Calculated properties

r²SCAN-D4//ωB97X-D3(BJ) gives gaseous PtCl (name: platinum monochloride) (remark: not checked against measurements) an IP_vert of 9.45 eV. r²SCAN-D4//ωB97X-D3(BJ) gives gaseous SiFCl (name: chlorofluorosilylene) (remark: this method's mean absolute error is over its lab check's limit) an IP_vert of 10.24 eV and an adiabatic electron affinity (EA_a) of 0.94 eV. PBE0-D3(BJ)//ωB97X-D3(BJ) predicts that gaseous ReO2Cl (name: chlorodioxorhenium) (remark: not checked against measurements) has an IP_vert of 9.88 eV, an AIE of 9.70 eV, a VEA of 2.23 eV, an adiabatic electron affinity (EA_a) of 2.46 eV and a vertical detachment energy of the anion of 2.68 eV. B2GP-PLYP-D3(BJ)//ωB97X-D3(BJ) predicts that gaseous RhH(CO)4 (name: tetracarbonylhydridorhodium) (remark: not checked against measurements) has an IP_vert of 9.23 eV, an AIE of 8.39 eV, an EA_ad (rearranged anion structure) of 0.47 eV and a vertical electron detachment energy of the rearranged anion of 1.92 eV. CCSD(T)//ωB97X-D3(BJ) gives gaseous WBr (name: tungsten monobromide) (remark: not checked against measurements; includes a large, rough spin-orbit shift) an IP_vert of 7.92 eV, an AIE of 7.79 eV and a VEA of 1.67 eV. PBE0-D3(BJ)//ωB97X-D3(BJ) gives gaseous SeF (name: selenium monofluoride) (remark: not checked against measurements) an IP_vert of 9.87 eV, an AIE of 9.77 eV, a VEA of 2.04 eV and a vertical detachment energy of the anion of 2.29 eV. CCSD(T)//ωB97X-D3(BJ) predicts that gaseous YCl2(OMe) (name: dichloro(methoxo)yttrium) (remark: not checked against measurements) has an IP_vert of 10.74 eV, an AIE of 9.94 eV, a VEA of 0.94 eV, an adiabatic electron affinity (EA_a) of 1.12 eV and a vertical detachment energy of the anion of 1.33 eV. ωB97M-V//ωB97X-D3(BJ) gives gaseous WO2H2 (name: dihydridodioxotungsten) (remark: not checked against measurements) an IP_vert of 11.86 eV, an AIE of 11.72 eV, a VEA of 1.71 eV, an adiabatic electron affinity (EA_a) of 2.10 eV and a vertical detachment energy of the anion of 2.68 eV. r²SCAN-D4//ωB97X-D3(BJ) gives gaseous TiCl2(OtBu) (name: (tert-butoxo)dichlorotitanium) (remark: not checked against measurements) an IP_vert of 7.83 eV, an AIE of 7.56 eV, a VEA of 0.75 eV, an adiabatic electron affinity (EA_a) of 1.12 eV and a vertical detachment energy of the anion of 1.58 eV. CCSD(T)//ωB97X-D3(BJ) predicts that gaseous AsH2(NMe2) (name: (dimethylamino)arsine) (remark: not checked against measurements) has an IP_vert of 8.64 eV and an AIE of 7.84 eV. r²SCAN-D4//ωB97X-D3(BJ) gives gaseous TaHF3 (name: trifluorohydridotantalum) (remark: not checked against measurements) an IP_vert of 8.47 eV, an AIE of 7.60 eV, a VEA of 0.42 eV, an adiabatic electron affinity (EA_a) of 1.01 eV and a vertical detachment energy of the anion of 1.82 eV. r²SCAN-D4//ωB97X-D3(BJ) predicts that gaseous CdBr (name: cadmium monobromide) (remark: not checked against measurements) has an IP_vert of 8.62 eV, an AIE of 8.57 eV, a VEA of 2.03 eV, an adiabatic electron affinity (EA_a) of 2.29 eV and a vertical detachment energy of the anion of 2.60 eV.